Computed values

* BCl3 adsorbed on H-terminated 4H-SiC(0001), with one H on each top Si atom, adsorbed as the whole molecule, 1.02 per square nanometre: rev-vdW-DF2//r²SCAN+rVV10 (remark: not checked against measurements) adsorption energy (negative if bound) -0.26 eV
* AlN(0001) with three NH2 and one NH3 per four surface Al atoms, bis(dimethylamino)dimethylsilane adsorbed, slab cell with a surface area of 1.00 nm²: rev-vdW-DF2//r²SCAN+rVV10 (remark: not checked against measurements; the polar slab has an unscreened field) molecular adsorption energy (negative if bound) -0.52 eV
* Zr(NMe2)4 adsorbed on amorphous Al2O3 with 7.2 OH per nm², adsorbed as the whole molecule, 0.45 per square nanometre: r²SCAN+rVV10 (remark: not checked against measurements; one small patch, and a learned potential made the glass; the surface is metastable, as it has a lower form; at best metastable, as a reacted form is lower in r2SCAN+rVV10) adsorption energy (negative if bound) -2.12 eV
* reaction Al(C2H5)(hfac)* → Al(C2H5)* + hfac* on Al-terminated θ-CuAl2(001), hfac: hexafluoroacetylacetonate: harmonic transition-state theory on rev-vdW-DF2 (remark: this method missed its lab check on barriers; the surface itself rearranges; no saddle was found on the path) log10 of the backward rate constant in s⁻¹ (300 °C, per site at unit coverages) 6.0
* hexagonal La2O3, aluminum on the lanthanum site, charge-state-specific ground-state geometry: DFT-HSE06 (remark: not checked against measurements) lowest principal value of the elastic dipole (positive if it expands the crystal) (charge 0) -9.4 eV, middle principal value of the elastic dipole (positive if it expands the crystal) (charge 0) -9.4 eV, highest principal value of the elastic dipole (positive if it expands the crystal) (charge 0) 2.4 eV
* •C≡C3 dangling-bond defect centered on a top-layer Si site near the SiO2/4H-SiC{0001} interface (model 4), 0.9 Å into the 4H-SiC from interface 1, the Si face, (0001), of 4H-SiC against SiO2, total charge 0, reaction: among the atoms of C• + NH3, a step that breaks Si-N and forms C-N: HSE06 + transition-state theory with a kT/h prefactor (remark: one path at one site in one model; a more direct path may be much lower; not checked against measurements) log10 of the forward rate per second (at 125 °C) 3.2, log10 of the forward rate per second (at 400 °C) 7.4
* AlMe3 adsorbed on bare NiAl(110), coverage 1.08 per nm², intact: vdW-DF2 (remark: the same calculation in r2SCAN+rVV10 missed its lab check) adsorption energy (against half a free Al2Me6 molecule) -0.23 eV
* substitutional Si on the Ta site in amorphous Ta50N32O18, mean across local environments, one per site: DFT-r2SCAN (remark: not checked against measurements; a learned potential made the glass; some hops don't start from their lowest state; some hops differ from the host atom's; sites were chosen for an easy hop of the host's atom) binding energy to a neighbouring Ta vacancy (positive if they attract) 0.72 eV, activation energy of the vacancy hop relative to Ta's own (barrier difference less binding) -0.81 eV
* gaseous Ga2(NEt2)2(tBu)2H2, from the crystal with space group P21/c, 2 formula units per primitive cell: rev-vdW-DF2 dipole moment 0.00 D, mean Ga-C bond length 2.017 Å, mean Ga-N bond length 2.050 Å
* clean tungsten (110) surface, HfCl4 adsorbed on a full inhibitor layer of thiophene (bound by thiophene → C4H4S*; 2.7 per nm²), less one molecule per cell,, lateral cell area 1.48 nm², under 10 Pa of gas: transition-state theory on optB88-vdW//r²SCAN+rVV10 (remark: not checked against measurements; with estimated vibrations) log10 of the equilibrium fractional coverage by the intact molecule, ignoring reactions (250 °C) 0.0
* near-interface O vacancy in HfO2/SiO2/strained Si0.75Ge0.25(001) (in-plane lattice constant of Si), 0.1 Å into the amorphous SiO2 from interface 1, the upper (001) face of Si0.75Ge0.25 against SiO2, at a site bonded to 2 Si: HISS (remark: one site in one model; the same calculation in HSE06 missed its lab check) effective correlation energy U (charge -1) -1.58 eV
* Rh(C2H4)2Cp adsorbed on Rh(211) precovered with 15.7 H per nm², lateral cell area: 1.78 nm²: RPBE//rev-vdW-DF2 (remark: the same calculation in rev-vdW-DF2 missed its lab check on clean surfaces) formation energy (against Rh(C2H4)2Cp(g)) 0.81 eV
* SiOCH, modeled as methylated amorphous SiO2 with 2.8 Si-CH3 and 1.4 OH per nm², reaction O-H* + SiH3(NSi2H6) → O-SiH3* + disilazane, slab cell with a surface area of 1.45 nm²: ωB97M-V//r²SCAN+rVV10 (remark: r2SCAN+rVV10 missed its lab check on barriers; one patch of a glass that a learned potential made; the slab may have a lower form) activation barrier (from the adsorbed state) 1.08 eV, transition-state energy (relative to the separated reactants) 0.46 eV
* polar orthorhombic (Pca21) Hf0.5Zr0.5O2 with Al on 6.25% of the cation sites and compensating vacancies on 1.56% of the O sites, (001) film at 0% biaxial strain, one quasi-random Hf15Zr15Al2O63 cell: r²SCAN+rVV10 effective coordination number of O 3.3, mean bond length of O 2.113 Å
* amorphous Si3N4 with 4.3 NH2 and 4.3 NH per nm², reaction C2H2N3* + H* → triazole at a full inhibitor layer of 1,2,4-triazole (bound by triazole + NH2* → C2H2N3* + NH3; 3.4 per nm²), 1.16 nm² cell: rev-vdW-DF2//r²SCAN+rVV10 (remark: r2SCAN+rVV10 missed its lab check on layers' densities and losses; its edge-sharing tetrahedra may be unusually reactive; one patch of a glass that a learned potential made; the slab has a lower form) reaction energy (to the adsorbed products) 1.67 eV, reaction energy (to the separated products) 3.52 eV, desorption energy of the gaseous product 1.86 eV
* m-HfO2, nickel on the hafnium site, total spin moment of 1 μB in the +1 charge state and 2 μB in the 0 charge state: HISS (remark: the same atoms are lower as another defect; the spin is unsure; such values missed their lab check) emission width at 0 K (electron capture at charge +1) 0.63 eV
* F on O's site in amorphous In-Ga-Zn oxide (In:Ga:Zn = 1:3:2), at an O site originally bonded to Ga at 1.87 Å, In at 2.07 Å, In at 2.07 Å: DFT-r2SCAN (remark: a learned potential made the glass; not checked against measurements; one site in one model; the ion has left its site, so it's more like an interstitial near a neutral vacancy) transition level below conduction band (+1/-1) -0.55 eV
* interstitially C-doped Σ5 (310)[001] STGB in Al3Sc (AuCu3 type), with 1.89 solute atoms per square nanometre: DFT-r2SCAN shortest C-Al distance 2.04 Å, shortest C-Sc distance 2.20 Å, expansion normal to the boundary, relative to the clean one 0.01 Å
* amorphous InGaZnO_x (In/Ga/Zn molar ratio 4/2/3), Zn atom (neighbours O at 1.97, 1.98, 2.15 and 2.20 Å; nearest metal In at 3.06 Å; 2.03 Å from the defect) at an O vacancy (charge +1; the missing O was bonded to 3 In and 1 Zn; nearest metals Zn at 2.0 Å, In at 2.1 Å, In at 2.6 Å, In at 3.1 Å and Zn at 3.6 Å): DFT-r2SCAN (remark: a learned potential made the glass; it may ionize in a larger cell; this form is never the stable one in HSE06) net s spin on the atom (in its PAW sphere) 0.017 electrons, net p spin on the atom (in its PAW sphere) 0.010 electrons, net d spin on the atom (in its PAW sphere) 0.002 electrons
* pristine (100) surface of TiN, reaction HfCl4 → HfCl4* (between the inhibitors) at a full inhibitor layer of acetylacetone (enol) (bound by Hacac → C5H7O2* + ½ H2; 3.4 per nm²), less one molecule per cell,, lateral cell area 1.78 nm², under 10 Pa of gas: transition-state theory on rev-vdW-DF2//r²SCAN+rVV10 (remark: not checked against measurements; from a constrained structure, not a true saddle; the top may be a constrained point on the way into the layer; with estimated vibrations) log10 of the net rate per site in s⁻¹, ignoring competing reactions (150 °C) 4.2, log10 of the net rate per site in s⁻¹, ignoring competing reactions (250 °C) 2.5, log10 of the net rate per site in s⁻¹, ignoring competing reactions (350 °C) 0.1
* cubic BN (F-43m), hydrogen at an interstitial site, charge 0, spin 1/2, about C3v symmetry, nucleus: B with 1 H at 1.31 Å and 3 N at 1.51 Å, with the most spin: r²SCAN on HSE06 geometries quadrupole coupling eQVzz/h of ¹¹B -0.84 MHz, net spin on the atom (in its Voronoi cell) 0.392 electrons
* aqueous conversion of [Ga(HP2O7)(OH)(H2O)3]⁻ (octahedral, singlet, ligand bound by 2 phosphoryl O, protonated at phosphoryl O) to [Ga(HP2O7)(OH)(H2O)2]⁻ (trigonal bipyramidal, singlet, ligand bound by 2 phosphoryl O, protonated at phosphoryl O), balanced by liquid water; ligand, in any protonation state: pyrophosphate: LC-ωPBE-D3(BJ)/SMD//B3LYP-D4 with no outer waters (remark: not checked against measurements) standard Gibbs energy change at 25 °C 1.6 kJ/mol
* gas-phase reaction Mg(NHMe)2 → MgH(NHMe) + HN=CH2: ωB97M-V//PBE0-D3(BJ) (remark: not checked against measurements) reaction enthalpy at 298 K 144.4 kJ/mol, Gibbs energy of reaction at 298 K and 1 bar 100 kJ/mol, Gibbs energy of reaction at 500 K and 1 bar 67 kJ/mol, Gibbs energy of reaction at 700 K and 1 bar 35 kJ/mol
* amorphous InGaZnO4 with a low mass density of 5.53 g cm⁻³, O atom (bonded to 2 In, 1 Ga and 1 Zn; 3.11 Å from the defect) at interstitial H (charge -1; as H on metal; nearest metals In at 1.7 Å, Ga at 2.9 Å, In at 2.9 Å, Ga at 3.4 Å and Ga at 3.5 Å): LAK on r²SCAN geometries (remark: such values missed their lab check; a learned potential made the glass; usually not the lowest form at this charge; includes a lasting rearrangement of the glass) quadrupole coupling C_Q of ¹⁷O -3.53 MHz